MACE-MPA-0 (machine-learned potential) predicts that CdCuSeSO₈ (space group No. 8) has an E_f of -1.11 eV/atom. DFT-PBE predicts that a (100)-oriented surface of ZrGe (space group No. 62) (film thickness 7.1 Å) has an electronic density of states near the Fermi level (within about 0.2 eV) of 0.534 states/eV per atom. DFT-PBE gives a (110)-oriented surface of TiWSi₄ (space group No. 22) (film thickness 8.1 Å) a workfunction of 4.29 eV. In the lab, ZnS (cubic, F-43m) shows an electron affinity of 3.9 eV (298 K). DFT-PBE gives a (11-20)-oriented surface of wurtzite ZnS (space group No. 186) (film thickness 5.8 Å) an electron affinity χ of 3.53 eV.